Calculations on an ultrathin sheet of HfSn$_{3}$S$_{4}$Se$_{4}$ (space group Cm) (2 layers) with rVV10 yield a cleavage energy of 0.37 J/m². Calculations on a film with its surfaces parallel to the (110) planes of FeIr$_{4}$Zn (about 8 Å thick, with Os for the outermost Fe) with DFT-LDA yield a net magnetic moment of 0.12 μB per atom. Calculations on an In-on-Mg substitution in Mg$_{4}$LaY (space group F$\bar{4}$3m) (1 in 32) with DFT (r2SCAN) yield a substitution energy of -0.99 eV. Calculations on Mg$_{3}$TiTa$_{3}$N$_{8}$ (space group R$\bar{3}$m) with HISS yield a density of states within about 0.4 eV of the Fermi level of 0.145 states/eV per atom.